First-principles data

- GeTe2 in I-42d, (110) surface, 8.2 Å film: hybrid DFT (HSE06) calculated Eg 0.51 eV; vs measured: GeTe2 (phase not stated): optical gap = 0.81 eV (film, annealed at 160 °C, partly crystallised, Tauc plot)
- In5NP2As2 in Cm, (010) surface, 4.1 Å film: DFT (r2SCAN) calculated Eg 2.00 eV
- NiPtO3 in R-3: AM05 (remark: not the ground state) calculated Eg 0.23 eV
- SnRh2YMgSi in C2/m: hybrid DFT (HSE06) calculated Eg 0.00 eV
- RuHf2Si2(010) surface in C2/m, 6.0 Å film: HISS calculated Eg 0.00 eV
- C14 ReBe2: DFT (r2SCAN) calculated Eg 0.00 eV
- Cu2Ge3O8(100) surface in C2/m, 9.6 Å film: DFT (r2SCAN) (remark: not the ground state) calculated Eg 0.32 eV
- LaSF(11-20) surface in P-6m2, 8.2 Å film: DFT (PBEsol) calculated Eg 1.95 eV; vs measured: bulk LaSF (tetragonal, PbFCl type, P4/nmm): optical gap = 3.0 eV (diffuse reflectance)
- Cd4STe3 in P-43m: hybrid DFT (HSE06) calculated Eg 1.41 eV
- In4AuAg in I422: DFT (LDA) calculated Eg 0.00 eV
- ZnRh5W4(110) surface in P4/mmm, 5.8 Å film: hybrid DFT (HSE06) calculated Eg 0.00 eV
- TiNiCu2, (010) film, about 8 Å thick (on the ordered crystal's own axes): hybrid DFT (HSE06) calculated Eg 0.00 eV